Formula  Space group  Case  Functional  Remark  Result
aqueous [Ga(C3H4N2)(OH)(H2O)4]²⁺  -  octahedral, singlet, ligand bound by 1 ring N, protonated at ring N; ligand, in any protonation state: pyrazole  ωB97M-V/SMD//B3LYP-D4 with no outer waters  -  highest occupied molecular orbital (HOMO) energy -10.127 eV; energy of the lowest unoccupied molecular orbital (which may be diffuse) 0.280 eV; solvation free energy (continuum model) -893.7 kJ/mol; dipole moment about the center of mass 10.64 D
SrSnO3 with the perovskite structure  -  (001) epilayer, 0% equibiaxial strain, Pnma, pseudocubic axes chosen so that a ≤ b  PBEsol  not checked against measurements  unit-cell edge length a 4.044 Å; lattice parameter b 4.044 Å; c lattice parameter 4.046 Å; cell volume divided by the number of formula units 66.17 Å³; average cation–anion–cation bond angle between linked octahedra 155.8 degrees; greatest deviation of any interaxial angle from 90° 0.3 degrees
diamond-cubic Ge Σ3 (22-1)/(001)[1-10] ATGB  -  -  PBEsol  not checked against measurements  interfacial energy of the grain boundary 0.442 J/m^2
interstitial O2 molecule in amorphous In-Ga-Zn oxide (In:Ga:Zn = 3:2:1)  -  charge 0, as a triplet O2 molecule, with O bonded to Zn at 2.36 Å, and O bonded to no metal  r²SCAN  a learned potential made the glass  distance between the two bonded oxygen atoms 1.215 Å; highest local vibrational mode frequency of the defect (harmonic, frozen host) 1497 cm-1; mean Bader atomic charge QB of the specified O atoms -0.08 e
Ge-H bond oxidation by H2O2 in water (SiGe cluster model GeH(SiH3)(OH)-H)  -  etchant conc. 1 M, single-step oxidation, 3 added explicit H₂O  LC-ωPBE-D3(BJ)/SMD//B3LYP-D4  this method missed its lab check  relative Gibbs energy of the pre-reactive complex (25 °C, separated reactants as zero) 24.9 kJ/mol; Gibbs energy barrier at 25 °C measured from the free reactants (Ge-H and O-O bond scission, Ge-O and H-O bond formation, transfer of 4 H) 186.9 kJ/mol; ΔG(separated reactants → product complex) at 25 °C -362.2 kJ/mol
zinc-blende GaAs  F-43m  Se on As's site  HSE06  this method missed its lab check  highest thermodynamically stable charge state 1 e; lowest thermodynamically stable charge state 0.00 e
amorphous InGaZnO4 of low density (4.75 g/cm³)  -  O atom (bonded to 2 In and 1 Ga; 2.93 Å from the defect) at interstitial H (charge -1; as H on metal; nearest metals Zn at 1.7 Å, In at 1.9 Å, In at 3.4 Å, Zn at 3.5 Å and Ga at 3.5 Å)  HSE06 on r2SCAN geometries  such values missed their lab check; a learned potential made the glass; usually not the lowest form at this charge; includes a lasting rearrangement of the glass  C_Q(¹⁷O) 5.62 MHz
Ga1 Sb1  No. 216  O on Sb's site at the coherent twin boundary on (111), rotational twin, charge state +1  r²SCAN  -  net atomic charge of O from Bader analysis, site nearest the fault plane -1.28 e; nearest-neighbour distance of O at the site closest to the fault plane 2.011 Å; Bader charge on O in the bulk-like region far from the fault -1.28 e; shortest interatomic distance to O at a site far from the fault 2.015 Å
gaseous Zn2(S2CNEt2)4 in the saturated vapor over solid Zn2(S2CNEt2)4  -  molecular crystal, space group P21/c, Z = 2 in the primitive cell  r2SCAN-D4//rev-vdW-DF2  the same calculation in rev-vdW-DF2 missed its lab check on differences between like compounds; melting and decomposition are ignored; this method overstates metal-organics' vapor pressures, on average over tenfold  mole fraction at the temperature giving a vapor pressure of 1 Torr 9.3e-06
tetragonal (P4mm) PbTiO3(001) sandwiched between SrO-terminated SrRuO3(001) electrodes under short-circuit conditions  -  17 cation-containing layers, TiO2 facing the electrodes, cubic SrRuO3 perovskite strained into registry with the film, atomically abrupt, monodomain  r2SCAN+rVV10  not checked against measurements; sensitive to spin; carriers spilled into the film in r2SCAN+rVV10, so barriers and fields reflect a pinned band edge, not the interface  out-of-plane electric field in the film (negative when opposite to the polarization) -4.6 MV/cm
interstitial H in non-crystalline In-Ga oxide of metal ratio In:Ga = 1:5  -  EF = E_CBM, μ = ½E(H2)  HSE06  a learned potential made the glass; not checked against measurements  inter-sample standard deviation of the defect formation energy at its most stable site, charge +1 0.20 eV; between-sample standard deviation of the formation energy at the energetically most favorable site for charge -1, with the -1 state restricted to the hydride 0.22 eV
otherwise bare Y2O3(111) slab in the bixbyite structure carrying 4.6 adsorbed HCl per nm²  -  removal of one surface atom as YCl3(g), 1.94 nm² supercell  r2SCAN+rVV10  not checked against measurements; a rebuilt layer, which a real surface needn't reach; an upper bound  energy of removal at the most favourable site found, using surface ligands where any are needed 6.86 eV